DFT results

When B* on Ni/Si-terminated NiSi(111) (axes b < a < c, 1.3 B atoms/nm², most stable site) is calculated with rev-vdW-DF2 (remark: this method missed its lab check on pure metals), the reaction energy ΔE of BH3(g) → B(ads) + 3/2 H2(g) (ΔE < 0 exothermic) is -1.02 eV. We ran HSE06-D3(BJ) on r2SCAN+rVV10 geometries on one H2S molecule on free-standing graphene with a six-atom hole (one ring) whose 6 rim atoms are replaced by N (remark: r2SCAN+rVV10 missed its lab check on the few such cases measured; the molecule can also react with the sheet) and found that its adsorption energy (in its physisorption well on the way in, negative if bound) is -0.460 eV and its adsorption energy (in its physisorption well on the way out, negative if bound) is -0.410 eV. We ran r2SCAN+rVV10 on rescaled rev-vdW-DF2 geometries on atomic F on the Si-terminated tetragonal MoSi2(112) surface (F at its most stable site, 1.2 atoms/nm²) (remark: the same calculation in rev-vdW-DF2 missed its lab check on pure metals) and found that its adsorption energy (F taken from gaseous HF minus ½ H2, negative if exothermic) is -1.91 eV. When AlMe3 adsorbed on bare GaSb(110) (coverage 0.63 per nm², intact) is calculated with rev-vdW-DF2//r2SCAN+rVV10 (remark: the same calculation in r2SCAN+rVV10 missed its lab check), the adsorption energy referenced to half a gas-phase Al2Me6 dimer is -0.33 eV. When AlMe2Cl adsorbed on bare amorphous Al2O3 (intact molecule, surface coverage 0.90 nm^-2) is calculated with RPBE-D3//r2SCAN+rVV10 (remark: not checked against measurements; one small patch, and a learned potential made the glass; at best metastable, as a reacted form is lower in r2SCAN+rVV10), the E_ads (vs. ½ [AlMe2Cl]2) is -1.89 eV. We ran rev-vdW-DF2//r2SCAN+rVV10 on AlMe2Cl adsorbed on Si(111), with one OH on each top Si atom (coverage 0.87 per nm², intact) (remark: not checked against measurements; an idealized termination) and found that its E_ads (vs. ½ [AlMe2Cl]2) is -0.81 eV. We ran ωB97M-V//r2SCAN+rVV10 on AlMe2Cl adsorbed on zinc-blende ZnS(110), with one H2S for each top Zn, a third of them split into SH and H (intact molecule, surface coverage 0.82 nm^-2) (remark: not checked against measurements) and found that its E_ads (vs. ½ [AlMe2Cl]2) is -0.66 eV. When one HF molecule on free-standing monolayer h-BN with a four-atom hole (one N and its three neighbours) whose 6 rim atoms are replaced by O is calculated with RPBE-D3(0) on r2SCAN+rVV10 geometries (remark: r2SCAN+rVV10 missed its lab check on the few such cases measured), the physisorption binding energy E_b (negative for a bound state) is -0.390 eV. We ran ωB97M-V//r2SCAN+rVV10 on AlCl3 adsorbed on bare β-Ga2O3(010) (coverage 0.73 per nm², intact) (remark: not checked against measurements; the surface is metastable, as it has a lower form; at best metastable, as a reacted form is lower in r2SCAN+rVV10) and found that its adsorption energy relative to ½ Al2Cl6 is -3.01 eV. When atomic Cl on the Cu(111) surface (2.0 Cl atoms/nm², most stable site) is calculated with r2SCAN+rVV10 on rescaled rev-vdW-DF2 geometries (remark: the same calculation in rev-vdW-DF2 missed its lab check on pure metals), the adsorption energy (Cl taken from gaseous HCl minus ½ H2, negative if exothermic) is -1.34 eV. We ran rev-vdW-DF2 on Cl adsorbed on Rh(100) (Cl at its most stable site, 1.7 atoms/nm²) (remark: this method missed its lab check on pure metals) and found that its adsorption energy (Cl taken from gaseous HCl minus ½ H2, negative if exothermic) is -1.57 eV. When AlMe2Cl adsorbed on hydroxylated monoclinic HfO2(001), with 7.6 bridging OH per nm² (intact molecule, surface coverage 0.95 nm^-2) is calculated with RPBE-D3//r2SCAN+rVV10 (remark: not checked against measurements), the E_ads (vs. ½ [AlMe2Cl]2) is -1.17 eV. We ran BEEF-vdW on rescaled rev-vdW-DF2 geometries on H* on Al/Ir-terminated IrAl(110) (H at its most stable site, 2.0 atoms/nm²) (remark: the same calculation in rev-vdW-DF2 missed its lab check on pure metals) and found that its adsorption energy of H relative to ½ H2(g) (negative = exothermic) is -0.42 eV. When atomic C on the Al-terminated θ-CuAl2(001) surface (C at its most stable site, 1.4 atoms/nm²) is calculated with BEEF-vdW on rescaled rev-vdW-DF2 geometries (remark: the same calculation in rev-vdW-DF2 missed its lab check on pure metals), the E_ads = E(slab + C) − E(slab) − [E(CH4, gas) − 2 E(H2, gas)] is 2.11 eV. When the reaction GaCl(g) → GaCl* (adsorption of a growth species) on clean AlN(0001)-2×2 with Al adatoms (1.00 nm² cell) is calculated with rev-vdW-DF2//r2SCAN+rVV10 (remark: not checked against measurements; includes a rearrangement of the surface), the adsorption energy (negative values indicate binding) is -2.09 eV. When AlMe3 adsorbed on β-Si3N4(0001) with 6.0 OH and 6.0 NH per nm² (intact molecule, surface coverage 0.67 nm^-2) is calculated with HSE06-D3//r2SCAN+rVV10 (remark: not checked against measurements; the surface is metastable, as it has a lower form), the adsorption energy referenced to half a gas-phase Al2Me6 dimer is -0.68 eV. We ran HSE06-D3(BJ) on r2SCAN+rVV10 geometries on one Ar atom on free-standing graphene with a divacancy whose 4 rim atoms are replaced by O (remark: r2SCAN+rVV10 missed its lab check on the few such cases measured) and found that its physisorption binding energy E_b (negative for a bound state) is -0.105 eV. We ran rev-vdW-DF2//r2SCAN+rVV10 on the reaction GaCl(g) → GaCl* (adsorption of a growth species) on GaN(0001)-(2×2):H with N adatoms (surface supercell of 1.05 nm²) (remark: not checked against measurements; a bond of the slab itself opens) and found that its adsorption energy (negative values indicate binding) is -1.29 eV. When Al(CH3)2Cl/RuO2(110) (clean surface) (intact molecule, surface coverage 0.85 nm^-2) is calculated with rev-vdW-DF2 (remark: the same calculation in r2SCAN+rVV10 missed its lab check; partly dissociated, with a bond stretched by over 18%; at best metastable, as a reacted form is lower in r2SCAN+rVV10), the E_ads (vs. ½ [AlMe2Cl]2) is -2.11 eV. When F* on Al/Co-terminated CoAl(110) (F at its most stable site, 1.5 atoms/nm²) is calculated with r2SCAN+rVV10 on rescaled rev-vdW-DF2 geometries (remark: the same calculation in rev-vdW-DF2 missed its lab check on pure metals; the slab may have a lower magnetic state), the adsorption energy (F taken from gaseous HF minus ½ H2, negative if exothermic) is -1.03 eV. We ran r2SCAN+rVV10 on AlMe2Cl adsorbed on TiN(111), with a full layer of O in the places of the next N (intact molecule, surface coverage 1.08 nm^-2) (remark: not checked against measurements; partly dissociated, with a bond stretched by over 18%; an idealized termination; a bond of the surface opens) and found that its E_ads (vs. ½ [AlMe2Cl]2) is -0.83 eV. We ran vdW-DF2 on AlMe2Cl adsorbate on pristine Ta(110) (intact molecule, surface coverage 0.81 nm^-2) (remark: the same calculation in r2SCAN+rVV10 missed its lab check; at best metastable, as a reacted form is lower in r2SCAN+rVV10) and found that its E_ads (vs. ½ [AlMe2Cl]2) is -0.69 eV. When N adsorbed on Ir(111) (N at its most stable site, 1.7 atoms/nm²) is calculated with rev-vdW-DF2 (remark: this method missed its lab check on pure metals), the reaction energy ΔE of NH3(g) → N(ads) + 3/2 H2(g) (ΔE < 0 exothermic) is 0.56 eV. We ran HSE06-D3//r2SCAN+rVV10 on AlCl3 adsorbed on the hydroxylated (0001) surface of wurtzite ZnO with 5.6 bridging OH per nm² (intact molecule, surface coverage 0.92 nm^-2) (remark: not checked against measurements; partly dissociated, with a bond stretched by over 18%; the slab has an unscreened polarization field; at best metastable, as a reacted form is lower in r2SCAN+rVV10; a bond of the surface opens) and found that its adsorption energy relative to ½ Al2Cl6 is -3.45 eV.